rhombohedral KLa4SiTe4 (R-3m, No. 166) was studied in r2SCAN meta-GGA, where its density equals 5.31 g/cm³, its energy above competing phases equals 31 meV/atom, its cohesive energy equals 4.66 eV/atom and its states at Fermi level equals 0.26 per eV per atom. CsScTeSe (P-3m1) was studied in r2SCAN+rVV10, where its density equals 4.99 g/cm³, its energy above competing phases equals 19 meV/atom and its cohesive energy equals 4.19 eV/atom. Within r2SCAN meta-GGA, rhombohedral Sc3TiAs4 (R-3m, No. 166) is found to have a density of 5.11 g/cm³, an energy above competing phases of 24 meV/atom, a cohesive energy of 4.97 eV/atom and a states at Fermi level of 0.28 per eV per atom. tetragonal FeCo2Pd3 (P4/mmm, No. 123) was studied in r2SCAN meta-GGA, where its density equals 10.35 g/cm³, its energy above competing phases equals 46 meV/atom, its cohesive energy equals 4.47 eV/atom and its states at Fermi level equals 0.88 per eV per atom. Within r2SCAN+rVV10, orthorhombic AgAu2TaTe4 (Pma2, No. 28) is found to have a density of 8.07 g/cm³, an energy above competing phases of 9 meV/atom and a cohesive energy of 3.80 eV/atom. Within r2SCAN meta-GGA, Ba26YO26N (P-3m1) is found to have a density of 5.97 g/cm³, an energy above competing phases of 26 meV/atom and a cohesive energy of 5.22 eV/atom. Within PBE0, trigonal Na2Ca11Mg21Ga2O36 (P3m1, No. 156) is found to have a density of 3.68 g/cm³ and an energy above competing phases of 106 meV/atom. tetragonal VFeRuAl (P4/nmm, No. 129) was studied in r2SCAN meta-GGA, where its density equals 7.51 g/cm³, its energy above competing phases equals 39 meV/atom, its cohesive energy equals 5.27 eV/atom and its states at Fermi level equals 0.44 per eV per atom. Within OFR2, TiTaAl2 (P4/mmm) is found to have a density of 7.34 g/cm³ and a states at Fermi level of 0.57 per eV per atom. hexagonal KTi5O4 (P63mc, No. 186) was studied in r2SCAN+rVV10, where its density equals 4.73 g/cm³, its energy above competing phases equals 80 meV/atom, its cohesive energy equals 5.94 eV/atom and its states at Fermi level equals 0.22 per eV per atom. AcTiGe3 (P63/mmc) was studied in r2SCAN meta-GGA, where its density equals 7.62 g/cm³, its cohesive energy equals 4.70 eV/atom and its states at Fermi level equals 0.255 per eV per atom. Within r2SCAN meta-GGA, orthorhombic TiGe2O6 (Pnnm, No. 58) is found to have a density of 5.51 g/cm³, an energy above competing phases of 10 meV/atom and a cohesive energy of 5.59 eV/atom.